crystal	symmetry	system	functional	remark	result
clean RuAl(110)	-	intact adsorbed MgCp2, coverage 1.00 per nm²	r²SCAN on r²SCAN+rVV10 geometries	partly dissociated, with a bond stretched by over 18%; at best metastable, as a reacted form is lower	surface work function in the presence of the adsorbate 3.79 eV
Ge-substituted θ-CuAl2(001) (Al-terminated, one Al → Ge, site depth 2.3 Å)	-	-	rev-vdW-DF2	-	vertical offset of Ge above the highest atoms of the clean substrate -2.28 Å; Ge offset from the lattice site 0.04 Å; Ge–Cu nearest-neighbour distance 2.58 Å; Ge–Al nearest-neighbour distance 2.64 Å; Ge Bader charge -0.62 e; maximal displacement magnitude among host atoms 0.13 Å
electron-induced heterolytic cleavage CHF2I → CHFI⁺ + F⁻ in the gas phase	-	-	r²SCAN-D4//ωB97X-D3(BJ)	not checked against measurements	thermodynamic energy threshold E_thr at 0 K 9.73 eV
*CHNH2 → *CHNH + *H on t-MoSi2(112) (tetragonal phase, Si-terminated)	-	-	r²SCAN+rVV10//rev-vdW-DF2	not checked against measurements; the surface itself rearranges	reaction energy for separately adsorbed reactants and products -0.29 eV
Zr2Si	I4/mcm	r2SCAN structure	r²SCAN + spin-orbit coupling + Boltzmann transport with a constant relaxation time	the same calculation in r2SCAN missed its lab check on Hall coefficients for a constant mean free path; a component's sign depends on the scattering that is assumed; so anisotropic that a polycrystal's value can lie far from the mean	low-field ordinary Hall constant at 295 K for a field applied along the a direction (positive if hole-like) 0.855 ×10⁻¹⁰ m³/C; weak-field ordinary Hall constant at 295 K for a c-axis field (positive if hole-like) 16.7 ×10⁻¹⁰ m³/C; ordinary RH at 295 K (low-field limit, directional average, negative if electron-like) 6.14 ×10⁻¹⁰ m³/C
w-AlN with 25% La on the cation sublattice, ordered as complete columns parallel to c	-	stress-free, Al36La12N48 cell, uniform polarization reversal through the layered hexagonal structure	DFT (PBEsol)	not checked against measurements	ΔEsw (switching barrier) 301.4 meV per formula unit; energy difference between the reversed and initial states at fixed dopant positions -0.1 meV per formula unit; ferroelectric polarization Ps along c, half of the total reversal 2P_s 114.0 μC cm⁻²
Er-substituted rutile TiO2 (12-f.u. supercell, 2 Er_Ti, 1 oxygen vacancy)	-	lowest arrangement found, stress-free, space group Pm, the ideal rutile cell's axes a ≤ b	DFT (PBEsol)	not checked against measurements; the rutile cell can't hold a distortion that may lower it; functionals disagree on whether it's polar; the cell is polar, so this may be a frozen ferroelectric's response; its symmetry isn't settled; undoped rutile TiO2 comes out much too soft; includes local shifts around the defects	ionic polarisation (point-charge model, formal valences) 8.8 μC cm⁻²
an isolated pair of neutral Re atoms	-	lowest electronic state found, classical scattering by the repulsive part of the potential, by centre-of-mass energy	scalar-relativistic LDA	not checked against measurements	σm at 100 eV 4.97 Å²; σm at 300 eV 3.48 Å²; σm at 1000 eV 2.14 Å²; σm at 3000 eV 1.28 Å²
gaseous InHBr2	-	name: dibromohydridoindium	r²SCAN-D4//ωB97X-D3(BJ)	not checked against measurements	ionization energy without geometry relaxation 10.06 eV; AIE 9.69 eV; VEA 0.61 eV; adiabatic electron affinity (AEA) 1.88 eV; VDE of the anion 2.76 eV
RuO3* → RuO2* + O* on Ru(0001) precovered with 5.9 I/nm²	-	1.02 nm² cell	optB88-vdW//rev-vdW-DF2	the same calculation in rev-vdW-DF2 missed its lab check on clean surfaces' barriers; the saddle has no imaginary mode on a rigid slab	transition-state energy relative to the adsorbed reactant 0.09 eV; Ea,rev (from separately adsorbed products) 1.21 eV; difference in gas-referenced transition-state energy between the covered and clean surfaces (covered − clean) 1.70 eV
the transition state of the gas-phase protolysis GaF3 + HCOOH → Ga(HCOO)F2 + HF	-	singlet path	ωB97X-D3(BJ)	-	absolute value of the imaginary frequency 184 cm⁻¹; Hirshfeld partial charge summed over the first reactant's atoms -0.04 e
C-doped Σ13 (510)[001] symmetric tilt grain boundary in bcc Mo	-	one solute atom per 0.76 nm²	r2SCAN meta-GGA	this method missed its lab check	ΔE_seg for the lowest-energy segregation site, bulk Mo interstitial reference (negative = attractive) -2.65 eV